According to rev-vdW-DF2, ZnEt2 adsorbed on bare Pt(111) (coverage 0.94 per nm², reacted: split into ZnC2H5 (on Pt) and C2H5 (on Pt), 1 Zn-C bond opened) has a shortest C-Pt bond length between adsorbate and surface of 2.09 Å. According to r2SCAN + Boltzmann transport with a constant mean free path, CrB-type strontium monogermanide (r²SCAN meta-GGA geometry, axes labelled b, a, c from longest to shortest) (remark: not checked against measurements) has a transverse ordinary magnetoresistance Δρ/ρ0 (three-axis mean, B × mean free path = 100 T·nm) of 1.1 %, a transverse ordinary magnetoresistance Δρ/ρ0 (three-axis mean, B × mean free path = 1000 T·nm) of 52 %, a longitudinal orbital MR ratio [ρ(B) − ρ(0)]/ρ(0) at Bℓ = 100 T nm, three-axis mean of 0.30 % and a longitudinal orbital MR ratio [ρ(B) − ρ(0)]/ρ(0) at Bℓ = 1000 T nm, three-axis mean of 5.9 %. At the r2SCAN + transition-state theory with a kT/h prefactor level, an O vacancy near the interface of amorphous SiO2 on amorphous InGaZnO4 (6.3 Å into the amorphous InGaZnO4 from interface 2, total charge 0, reaction: the O vacancy + H2 → 2 H on its cations) (remark: one path at one site in one model; the products have a lower arrangement; not checked against measurements) shows a log10 of the ZPE-corrected reverse rate constant in s⁻¹ at 125 °C of 5.0 and a log10 of the ZPE-corrected reverse rate constant in s⁻¹ at 400 °C of 8.4. At the HSE06 on r2SCAN+rVV10 geometries level, polar orthorhombic (Pca21) ZrO2 with Ce on 6.25% of the cation sites ((001) film at -2% biaxial strain, one quasi-random Zr30Ce2O64 cell, lowest unconstrained path found for polarization reversal in 32 formula units) (remark: not checked against measurements) shows a transition-state energy for polarization switching, relative to the initial polar state of 28.8 meV per formula unit. At the rev-vdW-DF2//r2SCAN+rVV10 level, the reaction O-H* + Ta(NtBu)(NEt2)3 → O-Ta(NtBu)(NEt2)2* + HNEt2 (first ligand exchange) on a-InGaZnO4 with 6.9 OH/nm² (in-plane supercell area 1.16 nm²) (remark: not checked against measurements; includes a rearrangement after desorption; one patch of a glass that a learned potential made) shows a desorption energy E_des (gaseous product) of -0.07 eV. At the ωB97M-V//ωB97X-D3(BJ) level, the gas-phase reaction WO2H⁻ → WO2⁻ + H (remark: not checked against measurements; a ground state's spin is unsure; spin-contaminated) shows an energy change on dissociation at 0 K of 3.34 eV. At the ωB97X-D3(BJ) level, the gas-phase reaction HfCl4 + Si(OH)2(OSiH3)2 → Hf(OSi(OH)(OSiH3)2)Cl3 + HCl (second reactant: a molecular model of a geminal silanol; surface modeled: silica) (remark: another of the model's groups binds in the highest saddle, which may lie too low) shows an entropy of the singlet transition state relative to the separated reactants at 298 K and 1 bar of -205.7 J/(mol K) and a ΔZPE‡ (singlet, relative to separated reactants) of -5.6 kJ mol⁻¹. At the HSE06-D3//r2SCAN+rVV10 level, BuNH2 adsorbed on Si(100)-(2×1), with one H on each dimer atom (not dissociated, surface concentration 0.85E14 cm-2) (remark: not checked against measurements) shows a binding energy to the surface (negative if bound) of -0.42 eV.